According to PBEsol, CaAl₂Te₄ (space group P4/nbm, no. 125) (remark: doubtful) has a ⟨ε_∞⟩ of 8.822 and a directionally averaged long-wavelength refractive index of 2.970. At the HSE06 level, HgZn₂SeTe₂ (space group P2, no. 3) (remark: doubtful) shows a calculated VBM–CBM gap of 0.4 eV. According to HSE06, HfWSi (space group P4/nmm, no. 129) has a density of electronic states g(E) within roughly 0.4 eV on either side of the Fermi level of 0.447 states/eV per atom and a Γ-point frequency of the computational cell's topmost phonon branch of 377.1 cm-1. At the PBEsol level, RbNa₂AgSO (space group Pmn2₁, no. 31) shows a ⟨ε_∞⟩ of 3.698 and a directionally averaged long-wavelength refractive index of 1.923. At the r²SCAN+D4 level, CuAgB₂S₄ (space group I4̄, no. 82) (+1.2% (100) biaxial strain) shows a calculated E_g (direct) of 2.282 eV. At the PBEsol level, ZrCuGaAl (space group Pmmm, no. 47) (remark: without LO-TO splitting) shows a highest optical phonon frequency at Γ of 338 cm-1. According to r2SCAN, WHfO₄ (space group Imm2, no. 44) has a density of electronic states g(E) within roughly 0.2 eV on either side of the Fermi level of 0.444 states/eV per atom. At the HSE06 level, Pd₆CuAu₂Zn₃ (space group Cmmm, no. 65) (P = 20 GPa) shows a calculated VBM–CBM gap of 0.0 eV.